Simulation summary

[HSE06 on r²SCAN geometries] a-InGaZnO4 (cooling rate 3 K/ps), O atom (bonded to 2 In, 1 Ga and 1 Zn; 3.21 Å from the defect) at an O vacancy (charge +2; the missing O was bonded to 2 In, 1 Ga and 1 Zn; nearest metals Zn at 2.0 Å, In at 2.4 Å, Ga at 2.6 Å, In at 2.8 Å and Zn at 3.2 Å) (remark: such values missed their lab check; a learned potential made the glass): NQCC C_Q for ¹⁷O = -4.28 MHz
[LAK on r²SCAN geometries] non-crystalline In–Ga–Zn oxide with [In]:[Ga]:[Zn] = 1:1:2, O atom (of a hydroxyl; neighbours Ga at 1.94 Å (which has 4 O), Zn at 2.05 Å (4 O), Zn at 2.21 Å (5 O); H at 0.998 Å; 1.0 Å from the defect) at interstitial H (charge +1; as a hydroxyl; nearest metals Ga at 2.4 Å, Zn at 2.5 Å, Zn at 2.6 Å, Zn at 2.8 Å and Ga at 2.9 Å) (remark: such values missed their lab check; a learned potential made the glass): NQCC C_Q for ¹⁷O = -4.78 MHz, ηQ = 0.47